Calculated properties

Compound & Symmetry & System & Functional & Remark & Result \\
\hline
zirconium sulfide (ZrS$_{2}$) & - & free-standing 2D crystal & GGA-PBE & - & lowest optical phonon at the zone centre (negative if imaginary) 145.9 cm⁻¹ \\
Se1 Te1 W1 & - & free-standing 2D crystal & PET-OMAD-S (machine-learned potential) & - & lowest optical phonon at the zone centre (negative if imaginary) 137.7 cm⁻¹ \\
tungsten molybdenum nitride (WMo$_{3}$N$_{4}$) & P2/m & - & PET-OMat-S (machine-learned potential) & - & lowest optical phonon at the zone centre (negative if imaginary) -95.38 cm⁻¹ \\
BaTaO3 & Pm-3m & +1.5% biaxial strain in the (111) plane & GGA-PBE & - & lowest optical phonon at the zone centre (negative if imaginary) 102.9 cm⁻¹ \\
α-Ti & P6$_{3}$/mmc & - & PET-OMat-S (machine-learned potential) & - & lowest optical phonon at the zone centre (negative if imaginary) 154.6 cm⁻¹ \\
MgIr2O4 & Fd-3m & +1% biaxial strain in the (001) plane & GGA-PBEsol & - & lowest optical phonon at the zone centre (negative if imaginary) 126.0 cm⁻¹ \\
Al1 Mg1 O5 P1 & P2$_{1}$/c & +3.38% shear strain between [010] and [001] & GGA-PBEsol & - & lowest optical phonon at the zone centre (negative if imaginary) 81.20 cm⁻¹ \\
strontium cerium oxide (SrCeO$_{3}$) & P3m1 & -1% biaxial strain in the (0001) plane & GGA-PBE & - & lowest optical phonon at the zone centre (negative if imaginary) 107.7 cm⁻¹; mean electronic relative permittivity 5.671; long-wavelength refractive index (mean over directions) 2.381 \\
As5 Ba10 Br4 Cl1 & R-3m & - & PET-OMat-S (machine-learned potential) & - & lowest optical phonon at the zone centre (negative if imaginary) 13.83 cm⁻¹ \\
hafnium telluride (HfTe$_{2}$) & - & free-standing 2D crystal & GGA-PBE & - & lowest optical phonon at the zone centre (negative if imaginary) 87.34 cm⁻¹ \\
α-CuInSe$_{2}$ & - & - & DFT-LDA & - & lowest optical phonon at the zone centre (negative if imaginary) 58.05 cm⁻¹ \\
Bh CoPt & P-6m2 & - & MACE-MPA-0 (machine-learned potential) & - & lowest optical phonon at the zone centre (negative if imaginary) 133.7 cm⁻¹ \\
molybdenum tungsten telluride (MoWTe$_{4}$) & - & free-standing 2D crystal, +1.5% biaxial strain in its plane & Stillinger-Weber (force field) & - & lowest optical phonon at the zone centre (negative if imaginary) 87.44 cm⁻¹ \\
Ni2In-type Rb$_{2}$S & - & - & GGA-PBEsol & - & lowest optical phonon at the zone centre (negative if imaginary) 26.00 cm⁻¹; mean electronic relative permittivity 3.932; long-wavelength refractive index (mean over directions) 1.983; birefringence (extraordinary less ordinary index) -0.051 \\
CaCo2Se4 & Fd-3m & - & PET-OMAD-S (machine-learned potential) & - & lowest optical phonon at the zone centre (negative if imaginary) 69.76 cm⁻¹ \\
beta-Si$_{3}$N$_{4}$ & P6$_{3}$/m & at 15 GPa & GGA-PBEsol & - & lowest optical phonon at the zone centre (negative if imaginary) 161.0 cm⁻¹ \\
Ga2Al2SbAs3 & Cm & - & GFN1-xTB (tight binding) & - & lowest optical phonon at the zone centre (negative if imaginary) 18.74 cm⁻¹ \\
Sb2 Sn1 Te4 & - & free-standing 2D crystal, +2.4% biaxial strain in its plane & GGA-PBE & - & lowest optical phonon at the zone centre (negative if imaginary) 29.18 cm⁻¹ \\
TiBiFe2O6 & R3 & - & PET-OMat-S (machine-learned potential) & not the ground state & lowest optical phonon at the zone centre (negative if imaginary) 107.4 cm⁻¹ \\
vanadium molybdenum nitride (VMoN$_{2}$) & P-6m2 & - & PET-OMAD-S (machine-learned potential) & - & lowest optical phonon at the zone centre (negative if imaginary) 234.4 cm⁻¹ \\
Ag2 C1 Mg2 O1 & R3m & - & MACE-MPA-0 (machine-learned potential) & - & lowest optical phonon at the zone centre (negative if imaginary) -117.2 cm⁻¹ \\
InBNP & P3m1 & - & MACE-MPA-0 (machine-learned potential) & - & lowest optical phonon at the zone centre (negative if imaginary) 96.37 cm⁻¹ \\
Ge3 Si2 Sn1 & I-4m2 & +3% biaxial strain in the (001) plane, other dimensions held & GGA-PBE & - & lowest optical phonon at the zone centre (negative if imaginary) 65.28 cm⁻¹ \\
Na2CoSiO4 & C2/m & - & PET-OMat-S (machine-learned potential) & - & lowest optical phonon at the zone centre (negative if imaginary) 174.7 cm⁻¹ \\